According to GGA-PBEsol, InAl₂N₃ (Cc) has a min. optical phonon freq. at Γ (imag. as negative) of 116.2 cm-1, a mean high-frequency relative permittivity of 5.613 and a static refractive index n(0) averaged over directions of 2.369.
At the HSE level, Mg₄PdGa (I422) shows a min. optical phonon freq. at Γ (imag. as negative) of 114.4 cm-1.
According to HSEsol, ordered Si₀.₅Sn₀.₂₅Ge₀.₂₅ (Cc) has a min. optical phonon freq. at Γ (imag. as negative) of 78.76 cm-1.
According to GGA-PBEsol, La₂RuSe (P4/mmm) has a min. optical phonon freq. at Γ (imag. as negative) of -110.1 cm-1.
At the r²SCAN level, In₂Al₄P₃Sb₃ (P3m1) shows a min. optical phonon freq. at Γ (imag. as negative) of 28.69 cm-1.
According to DFT-LDA, LiZrRhSn (F4̄3m) has a min. optical phonon freq. at Γ (imag. as negative) of 174.7 cm-1.
According to GGA-PBEsol, pyrochlore Ca₂Ta₂O₇ (-4.5% [111] uniaxial strain, lateral dimensions fixed) has a min. optical phonon freq. at Γ (imag. as negative) of 38.19 cm-1, a mean high-frequency relative permittivity of 4.976, a static refractive index n(0) averaged over directions of 2.231 and an optical birefringence (extraordinary minus ordinary) of -0.024.
At the GGA-PBEsol level, B₂PSb (R3m) (+1.5% [0001] uniaxial strain) shows a min. optical phonon freq. at Γ (imag. as negative) of 81.61 cm-1, a lattice thermal conductivity (κxx + κyy + κzz)/3 at 300 K of 107.9 W/(m K), a 300 K lattice thermal conductivity (LTC) transverse to the c axis of 140.9 W/(m K) and an isotropic average of the lattice thermal conductivity tensor at 300 K in the absence of isotopic disorder of 128.9 W/(m K).